Calculated properties

We ran r2SCAN ΔSCF on r2SCAN+rVV10 geometries on a C atom (in a molecule with no bond to the surface; bonded to O and Mo; one of 6 alike) of intact adsorbed Mo(CO)6 on amorphous InGaZnO4 surface at a coverage of 6.9 OH per nm² (coverage = 0.86/nm2) (remark: not checked against measurements; one small patch, and a learned potential made the glass; the surface is metastable, as it has a lower form) and found that its core-level C 1s binding-energy shift relative to C bonded to O and Mo in gaseous hexacarbonylmolybdenum is -1.19 eV, its initial-state part of the C 1s shift (relative to C bonded to O and Mo in gaseous hexacarbonylmolybdenum) is -0.29 eV and its final-state (screening) part of the C 1s shift (relative to C bonded to O and Mo in gaseous hexacarbonylmolybdenum) is -0.90 eV.
We ran rev-vdW-DF2 on the reaction Co(acac)3* → Co(acac)2* + acac* on Si-terminated CoSi2(111) precovered with 6.1 H per nm² (1.49 nm² cell, acac: acetylacetonate) (remark: DFT didn't follow the whole path) and found that its d_TS(Co-O), breaking bond is 1.92 Å, its rigid-slab imaginary frequency at the first-order saddle point, given as a positive number is 51 cm^-1, its transition-state net Bader charge of the adsorbate is -0.19 e and its zero-point energy correction to the forward activation energy is -0.01 eV.
When the reaction SiH2I2* → SiH2I* + I* on Si-terminated IrSi(011) (axes b < a < c) precovered with 8.3 I per nm² (lateral cell area: 1.57 nm²) is calculated with r2SCAN+rVV10//rev-vdW-DF2 (remark: not checked against measurements; the layer rearranges into a higher form than its reference, and a lower one may exist; an adsorbed state may be short-lived), the reaction energy for separately adsorbed reactants and products is 1.12 eV.
When nickel substituting for boron (Ni_B) in cubic boron nitride (total spin moment of 2 μB in the -1 charge state and 1 μB in the -2 charge state) is calculated with HISS (remark: this method missed its lab check), the (2-/-) thermodynamic transition level above the valence band edge is 5.62 eV and the (2-/-) thermodynamic transition level below the conduction band edge is 1.03 eV.
We ran DD-r2SCAN on the tin–vacancy complex (Sn_In–V_In) in bixbyite indium oxide (space group Ia-3) (6-fold O-coordinated In site (mean distance 2.18 Å) and 6-fold O-coordinated In site (mean distance 2.19 Å), total magnetic moment 1 μB for q = -1 and 0 μB for q = -2, metastable configuration for q = -2) (remark: one charge is never the lowest (negative U)) and found that its (2-/-) thermodynamic transition level above the valence band edge is 2.18 eV and its (2-/-) thermodynamic transition level below the conduction band edge is 1.34 eV.
When the indium–indium complex (In_Hf–In_Hf) in monoclinic hafnium oxide (space group P21/c) (charge 0, atom: In with 6 O at 2.08 to 2.31 Å, part of the defect) is calculated with r2SCAN, the ground-state Bader charge of In is 1.97 e.
We ran LC-ωPBE-D3(BJ)/SMD//B3LYP-D4 on rupture of the silicon–oxygen bond of the low-k organosilicate model compound Si(CH3)(OH)2-OSiH3 by H3PO4 in an aqueous medium (6 additional explicit water molecules, 1 M etchant, associative mechanism) (remark: this method missed its lab check) and found that its Gibbs free energy barrier at 25 °C (largest rise from the reactants or any preceding minimum) is 70.7 kJ mol⁻¹ and its log10 of the pseudo-first-order Eyring rate constant per bond in s⁻¹ at 25 °C and 1 mol/L etchant is 0.4.
We ran r2SCAN+rVV10 on the short-circuited Cu/PbTiO3/Cu heterostructure (tetragonal P4mm film, all layers (001)-oriented) (film 16 cation planes thick, TiO2/PbO terminations (bottom/top), fcc Cu strained to the film, abrupt interfaces and a single domain, P pointing up, reached by spontaneous polarization reversal from down, plane 1 next to the bottom interface) (remark: not checked against measurements; the electrode is strained by up to 8.7%) and found that its avg. cation Bader charge, cation plane no. 1 is 2.24 e, its avg. cation Bader charge, cation plane no. 2 is 1.44 e, its avg. cation Bader charge, cation plane no. 3 is 2.30 e, its avg. cation Bader charge, cation plane no. 4 is 1.43 e, its avg. cation Bader charge, cation plane no. 5 is 2.31 e and its avg. cation Bader charge, cation plane no. 6 is 1.43 e.
When the reaction Ba(NMe2)* + F* + HNMe2(g) → Ba(NMe2)2* + HF(g) at a top Ba atom (originally bonded to 7 F) on BaF2(111) (A = 1.48 nm² per surface cell) is calculated with r2SCAN+rVV10 (remark: not checked against measurements), the reaction energy for uptake of the ligand is 2.19 eV.
We ran PBEsol ΔSCF on r2SCAN+rVV10 geometries on a Zr atom (bonded to 4 Cl, and to 3 O of the surface) of intact adsorbed ZrCl4 on hydroxylated anatase TiO2(001), with 4.7 terminal OH per nm² (coverage 0.78 per nm²) (remark: its lab check passed, but had no case like this; the real surface's full reconstruction is left out; its calibration, in a metal, may not carry over; less sure for a transition metal in a compound) and found that its Zr 3d5/2 BE (vs. E_vac of the adsorbate-free surface, one-point calibration to experiment) is 187.38 eV.
We ran HISS on Sn on Si's site next to a vacancy of Si in alpha-quartz SiO2 (space group P3221) (net spin 0 μB at charge -2 and 1 μB at charge -3) (remark: the same atoms are lower as another defect; a lower electronic state was found; it has rearranged away from the named sites; one charge is never the lowest (negative U); an unsure charge correction; such values missed their lab check) and found that its ΔE_rel at q = -2, initial geometry q = -3 is 6.46 eV.
When SiCl4 adsorbate on delta-Ni2Si(100) indexed with b < a < c, Ni termination, precovered with Cl at 5.7 nm⁻² (lateral cell area: 1.05 nm²) is calculated with RPBE//rev-vdW-DF2 (remark: the same calculation in rev-vdW-DF2 missed its lab check on clean surfaces), the adsorbate binding energy (negative = attractive) is 0.30 eV and the coverage-induced change in adsorption energy from the clean surface (positive if weaker) is 0.22 eV.
When the etch step (*N)SiF3 + HF(g) → *NH + SiF4(g) (HF breaking the last Si-N back bond; once the site has reacted with 2 HF) on amorphous Si3N4 with NH2 and NH surface densities of 4.3 and 4.3 nm⁻² (Si center with bond distances of 1.57, 1.58 and 1.59 Å to F and 1.68 Å to N before reaction, 1.68 Å bond cleaved, 1.16 nm² simulation cell) is calculated with RPBE//r2SCAN+rVV10 (remark: not checked against measurements; its edge-sharing tetrahedra may be unusually reactive; one patch of a glass that a learned potential made; one site of one small amorphous model; the reference surface relaxed to a lower form; the surface is metastable, as it has a lower form), the ΔE_rxn with reactants and products at infinite separation is -1.40 eV, the ΔE (separated reactants → adsorbed products) is -1.11 eV and the desorption energy of the gas-phase product is -0.29 eV.
We ran r2SCAN on an H atom (neighbours Ga at 1.53 Å (which has 3 O), In at 2.19 Å (5 O); nearest O at 2.43 and 2.66 Å) at interstitial H (charge -1; as H on metal; nearest metals Ga at 1.5 Å, In at 2.2 Å, Ga at 2.7 Å, Ga at 3.1 Å and Ga at 3.2 Å) in amorphous In-Ga mixed oxide with a molar In-to-Ga ratio of 1:5 (remark: such values missed their lab check, which had only other elements; a learned potential made the glass; usually not the lowest form at this charge) and found that its ²H NMR quadrupolar coupling parameter C_Q is 0.093 MHz and its asymmetry parameter of the nuclear quadrupole interaction is 0.18.
We ran HSE06-D3(BJ)//r2SCAN+rVV10 on the reaction Si-H* + AlMe3 → Si-AlMe2* + CH4 (ligand exchange on a hydrogen-ended surface) on Si(110) with all top-layer Si atoms singly H-terminated (lateral cell size 1.25 nm²) (remark: its k-points omit Γ, so the gap may be too wide) and found that its computed energy gap of the unreacted thin slab including surface states is 2.51 eV, its pre-reaction HOMO level of the slab relative to E_vac is -5.54 eV, its vacuum-referenced LUMO level of the slab prior to the reaction is -3.03 eV, its computed E_gap (thin slab, incl. surface states, TS) is 2.47 eV, its computed E_gap (thin slab, incl. surface states, after reaction, any gas product removed) is 2.48 eV and its vacuum-referenced highest occupied level of the reacted slab once any volatile product has desorbed is -5.38 eV.
When one NO molecule in borophosphosilicate glass (BPSG) with 3 B and 2 P atoms per 14 Si atoms (Si28B6P4O75 cell) (at one cell's bottleneck, in a ring of 7 Si, 1 B, 1 P and 9 O atoms, centred 2.21 Å from the nearest atom of the undisturbed glass, closest contact N to B 2.52 Å) is calculated with r2SCAN+rVV10 (remark: not checked against measurements; the glass is a bond-switching model; the search can miss sites where the gas takes an electron or reacts), the permeation barrier (highest point on the lowest-barrier path through the glass, relative to the free gas) is 0.39 eV, the migration energy E_m (deepest site to the peak of the lowest-barrier path across the glass) is 0.74 eV and the change in the permeation barrier due to zero-point motion is 0.05 eV.
We ran PBEsol on Zr migration along the coincidence-lattice interface of Cu(111) with Si-terminated 3C-SiC(111) (coincidence-site match of 13:9 surface cells, θ = 13.9°, SiC strain -1.4%, -1.4%) (remark: the same calculation in r2SCAN missed its lab check; an idealized interface; may depend on the cell's width) and found that its solute segregation energy from the preferred site in bulk copper (negative for binding) is -1.01 eV.
When the germanium–niobium complex (Ge_Zr–Nb_Zr) in monoclinic zirconia (most favourable atomic arrangement for each defect charge) is calculated with HSE06 (remark: not checked against measurements), the change in defect formation energy at -1.5% volumetric strain under hydrostatic deformation, charge state -1, Fermi level at the VBM is 84 meV, the change in defect formation energy at +1.5% volumetric strain under hydrostatic deformation, charge state -1, Fermi level at the VBM is -70 meV, the ΔE_form (-2% biaxial strain, (001) plane, q = -1, E_F at VBM) is 64 meV, the ΔE_form (+2% biaxial strain, (001) plane, q = -1, E_F at VBM) is -126 meV, the ΔE_f (q = -1, E_F = E_VBM) at -1% strain under uniaxial stress along [100] is 50 meV and the ΔE_f (q = -1, E_F = E_VBM) at +1% strain under uniaxial stress along [100] is -53 meV.
We ran HSE06 on r2SCAN geometries on an O atom (bonded to 4 Zn at 1.92 to 2.02 Å) in amorphous In-Zn mixed oxide with a molar In-to-Zn ratio of 1:5 (quenched sample no. 5, free of defects) (remark: such values missed their lab check; a learned potential made the glass) and found that its ¹⁷O quadrupolar coupling constant C_Q is 1.57 MHz.
When gaseous TiOBr (name: bromooxotitanium) is calculated with G0W0@ωB97X-D3(BJ)//ωB97X-D3(BJ) (remark: not checked against measurements), the vertical ionization energy from occupied level 7 (counted from the HOMO, degenerate levels as one) is 12.0 eV, the vertical ionization energy from occupied level 8 (counted from the HOMO, degenerate levels as one) is 12.3 eV, the vertical ionization energy from occupied level 9 (counted from the HOMO, degenerate levels as one) is 22.8 eV and the vertical ionization energy from occupied level 10 (counted from the HOMO, degenerate levels as one) is 27.1 eV.
We ran r2SCAN on a Ga atom (bonded to 5 O; 3.26 Å from the defect) at interstitial H (charge +1; as a hydroxyl; nearest metals Ga at 2.5 Å, Ga at 2.5 Å, Ga at 2.6 Å, Ga at 2.8 Å and Ga at 2.8 Å) in am-Ga2O3 (remark: such values missed their lab check; a learned potential made the glass) and found that its ⁷¹Ga QCC (C_Q) is 18.1 MHz and its asymmetry parameter of the nuclear quadrupole interaction is 0.46.
When lanthanum-doped HfO2, antipolar orthorhombic phase (Pbca), 6.25% of cation sites doped, 1.56% of oxygen sites vacant as compensation (ε_xx = ε_yy = -1% referred to the polar phase's (111) plane, this phase's own lowest-energy orientation, one SQS realization, Hf30La2O63) is calculated with PBEsol (remark: not checked against measurements), the energy relative to the polar o-phase (Pca2_1) film is -7.9 meV per formula unit.
We ran ωB97X-D3(BJ) on gaseous La(vinyl)3 (name: trivinyllanthanum) and found that its centre-to-ligand La–C distance is 2.475 Å and its ∠C–La–C is 116 degrees.
When antimony substituting for yttrium (Sb_Y) in cubic yttrium oxide (space group Ia-3) (6-coordinate Y site, mean Y–O bond length 2.28 Å, spin-only moments 0 μB (charge -2) and 1 μB (charge -3)) is calculated with DD-r2SCAN (remark: a lower electronic state was found; it has rearranged away from the named sites; one charge is never the lowest (negative U); one vibration describes it poorly; the host also self-traps holes; such values missed their lab check), the luminescence band width at 0 K for capture of a hole by the defect with charge -3 is 0.44 eV.
When an O atom (bonded to 1 In and 3 Zn; to 1 In and 2 Zn without the defect; 2.68 Å from the defect) at an O vacancy with one H 2.5 Å away (charge -1; as H on metal; the missing O was bonded to 1 In and 3 Zn; the metals nearest to the vacant site are Zn at 1.5 Å, Zn at 1.7 Å, In at 2.1 Å, Zn at 2.1 Å and Zn at 3.1 Å) in amorphous In-Zn oxide (In:Zn = 1:3) is calculated with LAK on r2SCAN geometries (remark: such values missed their lab check; a learned potential made the glass; it may ionize in a larger cell; metals trap two of the electrons, and in HSE06 such forms are almost never as stable as charge +1; the sign means little, as η is near 1), the ¹⁷O quadrupolar coupling constant C_Q is 3.11 MHz.
We ran r2SCAN on an In atom (bonded to 5 O; 3.37 Å from the defect) at interstitial H (charge +1; as a hydroxyl; nearest metals In at 2.6 Å, In at 2.6 Å, In at 2.6 Å, In at 2.8 Å and In at 3.4 Å) in amorphous In-Zn mixed oxide with a molar In-to-Zn ratio of 5:1 (remark: not checked against measurements; a learned potential made the glass; without the cell's charged background, about 0.2 eV higher per unit of positive charge; with the core hole its sign may differ) and found that its initial-state In 1s core-level shift (CLS) from the mean In binding energy in the defect-free film is 0.04 eV and its initial-state In 1s core-level binding energy shift relative to the same atom in the defect-free structure is 0.09 eV.
We ran HSE06 ΔSCF on r2SCAN+rVV10 geometries on an O atom (in OH; bonded to H, and to In of the surface) of the adsorbed product of the step H2O → OH* + H* (H2O dissociates at a bond to H) on clean InP(110) (coverage = 0.68/nm2) (remark: not checked against measurements; the product may have lower forms) and found that its O 1s CLS relative to O coordinated to 2 H in an isolated H2O molecule is -5.39 eV.
When the strontium–tantalum complex (Sr_Hf–Ta_Hf) in HfZrO4 (HZO) (space group Pc) (polar orthorhombic phase, Hf and Zr in alternate (001) planes, charge 0, spin 1/2, about C1 symmetry, nucleus: Ta with 7 O at 1.85 to 2.28 Å, part of the defect, 3.74 Å from the atom with the most spin) is calculated with PBEsol on HSE06 geometries (remark: transition-metal guests' couplings missed their lab check; this charge is never the stable one; the isotropic part lacks core polarization), the anisotropic hf constant b(¹⁸¹Ta) (defined by A∥ = a + 2b) is 0.08 MHz.
We ran RPBE on Mg substituting for Al at the (211) twin boundary in θ-CuAl2 (1.36 solute atoms per nm²) (remark: not checked against measurements; may include another fault beside the boundary) and found that its E_seg at the most stable site vs. the same site type in bulk CuAl2 (negative if bound) is -0.29 eV.
We ran HSE06 on Ge on As's site in Al8SbAs7 (space group F-43m) (an ordered alloy, on the 24g site with 4 Al neighbours at a mean 2.47 Å) (remark: may be too deep; not checked against measurements) and found that its (-/0) thermodynamic transition level above the valence band edge is 0.42 eV and its (-/0) thermodynamic transition level below the conduction band edge is 1.24 eV.
We ran HSE06 on interstitial O in rock-salt PbSe (space group Fm-3m) (remark: a further charge may be stable; a lower state may be missing; this method missed its lab check) and found that its q_max (stable charge states) is 0.00 e and its lowest stable charge state is -2 e.
We ran HISS + transition-state theory with a kT/h prefactor on Si_db (back-bonded to two Si and one O) in the vicinity of the interface of HfO2/SiO2 on a Si(001) substrate (model no. 2) (0.5 Å into the Si from interface 1, the upper (001) face of Si against SiO2, total charge 0, reaction: Si• + H2O → Si-OH + H) (remark: one path at one site in one model; the released atom ends up bonded, not free; not checked against measurements) and found that its log10 of the ZPE-corrected forward rate constant in s⁻¹ at 125 °C is 8.6, its log10 of the ZPE-corrected forward rate constant in s⁻¹ at 400 °C is 10.6, its log10(k_reverse [s⁻¹]) at 125 °C, incl. ZPE is -15.3 and its log10(k_reverse [s⁻¹]) at 400 °C, incl. ZPE is -3.5.